DFT results

## tetragonal Bi2OS2 [No. 129], temperature: 300, carriers: holes, doping: 19
DFT (r2SCAN) results
thermoelectric power factor (PF) anisotropy ratio, best/worst axis, with hole doping optimized for the best axis (AMSET, T = 300 K): 1000
maximum p-type thermoelectric figure of merit at room temperature (assumed κ_L): 0.35
hole deformation potential: 3.2 eV
electronic relative permittivity ε_el provided to AMSET: 13.5

## W7MoSe16 [P-6m2]
AMSET without the carriers' screening of phonons (r2SCAN's bands fitted to HSE06's, with spin-orbit coupling) results
thermoelectric power factor (PF) anisotropy ratio, best/worst axis, with hole doping optimized for the best axis (AMSET, T = 300 K): 5.4
doping-optimised p-type AMSET power factor along the most favourable axis at room temperature: 46.0 μW/(cm K²)
σ (p = 10¹⁹ cm⁻³, 300 K, AMSET): 212 S/cm
AMSET carrier mobility at a p-type doping level of 10¹⁹ cm⁻³ and T = 300 K: 133 cm2/V·s

## AgMg2AlTe4 [I-42m], temperature: 300, carriers: holes, doping: 19
DFT (r2SCAN) results
thermoelectric power factor (PF) anisotropy ratio, best/worst axis, with hole doping optimized for the best axis (AMSET, T = 300 K): 1.3
maximum p-type thermoelectric figure of merit at room temperature (assumed κ_L): 0.27
hole deformation potential: 0.7 eV
electronic relative permittivity ε_el provided to AMSET: 6.1

## orthorhombic AgHoBaSe3 [No. 63], temperature: 300, carriers: holes, doping: 19
DFT (r2SCAN) results
thermoelectric power factor (PF) anisotropy ratio, best/worst axis, with hole doping optimized for the best axis (AMSET, T = 300 K): 1.9
maximum p-type thermoelectric figure of merit at room temperature (assumed κ_L): 0.17
hole deformation potential: 1.5 eV
electronic relative permittivity ε_el provided to AMSET: 6.6